DFT results

compound, symmetry, case, theory, remark, result
Hf6CN2, P-31m, "(11-20) slab, 8.3 Å slab", r2SCAN, -, mean distance to the nearest neighbour 2.198 Å; distance between the film's outermost nuclei 7.076 Å; shortest distance between two atoms 2.102 Å
Pt5P2, C2/c, "(001) surface, 7.3 Å film", PBEsol, -, work function 5.2 eV
Zr2TaC2N, P3m1, -, r2SCAN+SOC, -, energy of formation -1.2 eV/atom
MgZn3STe3, Pm, "I substituting for Te (next to 2 Mg and 2 Zn), 1 in 12", r2SCAN, -, lattice constant a 7.370 Å; lattice constant b 4.264 Å; lattice constant c 7.445 Å; mean distance from the doped site to its 4 nearest neighbours 2.981 Å; change in volume per atom 1.142 %
RhPt4Cu7, P-3m1, -, PBEsol, -, density of states within about 0.4 eV of the Fermi level 0.562 states/eV per atom; shear modulus (Hill average) 84.89 GPa; Young's modulus (Hill average) 225.4 GPa; elastic constant C11 373.8 GPa; elastic constant C12 153.1 GPa; elastic constant C13 142.7 GPa
FrNaH2, P4/nmm, "neutral interstitial hydrogen, periodic cell with 32 atoms", BEEF-vdW, "doubtful: differences from other cells or methods may come from unequal k-meshes, smearings or other settings", largest spin moment on one atom 0.265 μB
K5PdO2Br, P4/mmm, "cesium incorporated on the potassium sublattice (10-fold site), on 1 of 20 sublattice sites", HSE06, -, calculated widest gap near the Fermi level 1.617 eV; calculated gap between filled and empty levels 1.617 eV
SnPtS2Te2, Pm, -, r2SCAN+rVV10, -, calculated gap between filled and empty levels 0.153 eV
InGa3N3As, Cm, "silicon incorporated on the nitrogen sublattice (next to 3 Ga and 1 In), on 1 of 12 sublattice sites", r2SCAN, -, lattice constant a 12.36 Å; lattice constant b 3.629 Å; lattice constant c 6.096 Å; mean distance from the doped site to its 4 nearest neighbours 2.432 Å; change in volume per atom 3.631 %
TaVAl6, P4/mmm, "titanium incorporated on the tantalum sublattice, on 1 of 4 sublattice sites", M06-SX, -, density of states within about 0.4 eV of the Fermi level 0.127 states/eV per atom
SeS, P1, "chlorine incorporated on the selenium sublattice (site 1 of 3), on 1 of 12 sublattice sites", MS0, -, net spin moment of the cell 0.999 μB; largest spin moment on one atom 0.406 μB
VPd2Zn, P4/mmm, "neutral antisite palladium on the zinc sublattice, vs. pure elements, 32 atoms/cell", r2SCAN, -, defect formation energy 0.6 eV
Sc4Ru2ZnGa, R-3m, "silver incorporated on the zinc sublattice, on 1 of 4 sublattice sites", HSE06, -, density of states within about 0.4 eV of the Fermi level 0.421 states/eV per atom
Mg3Au2Ag2, R-3m, "(0001) slab, 13.4 Å slab", HSE06, doubtful, work function 3.7 eV
HfZr5GaSb2, Amm2, -, r2SCAN, -, density of states within about 0.4 eV of the Fermi level 0.403 states/eV per atom; shear modulus (Hill average) 64.06 GPa; Young's modulus (Hill average) 163.0 GPa; energy of mixing from Hf6GaSb2 and Zr6GaSb2 in the P-62m structure -15.20 meV/atom; Poisson's ratio (Hill average) 0.272; longitudinal speed of sound in a polycrystal 5.059 km/s
Ta4Nb4HfTiC10, P2/m, -, LDA, -, calculated band gap 0.0 eV